First-principles data

YPtSn2 in P4/nmm | r²SCAN | worst-axis resistivity scaling figure of merit ρ0 × λ: 393 ×10⁻¹⁶ Ω m²
Na2PdP2O7 in C2/c | r²SCAN | bandgap pressure coefficient αP: 17.2 meV/GPa | theoretical hydrostatic deformation potential of the gap (dE_g/dlnV): -0.77 eV | theoretical V(∂Eg^dir/∂V): -1.02 eV | bulk modulus (K): 45.0 GPa
C11H14BrNO3S in P-1 | r2SCAN+rVV10 | S quadrupolar coupling constant CQ (absolute value): 9.19 MHz | highest NQR transition frequency for S: 4.61 MHz | EFG Vzz (Br): 74.0 ×10²¹ V/m² | quadrupole asymmetry parameter for bromine: 0.14 | Br quadrupolar coupling constant CQ (absolute value): 552 MHz | highest NQR transition frequency for Br: 277 MHz
CaAl2F8 in C2/c | r²SCAN | volume per atom: 12.3 Å³/atom
potassium hypophosphite in C2/c | r²SCAN | elastic tensor component C44: 5.9 GPa | elastic tensor component C55: 10.6 GPa | elastic tensor component C66: 6.6 GPa | elastic tensor component C15: -6.4 GPa | elastic tensor component C25: 0.1 GPa | elastic tensor component C35: -3.6 GPa
Cs2Zn3GeAs4 in C222 | r2SCAN+rVV10 | solar absorptance of an opaque sample: 70 % | visible light transmittance of a 10 nm film: 54 % | width of the hyperbolic region: 0.00 eV | average interband dielectric loss factor ε″ over the 800–2500 nm band: 0.93
TbFe4Al9Si6 in P4_2/nmc | r²SCAN | plasma frequency: 0.54 eV | √⟨v_F²⟩: 2.07 ×10⁵ m/s | figure of merit ρ0λ: 399 ×10⁻¹⁶ Ω m² | minimum plasma frequency: 0.51 eV | max. plasma freq.: 0.59 eV | electrical resistivity times electron mean free path (ρ·λ) for transport along the best axis: 311 ×10⁻¹⁶ Ω m²
GeI3Br4 in Amm2 | r2SCAN+rVV10 | volume per atom: 39.0 Å³/atom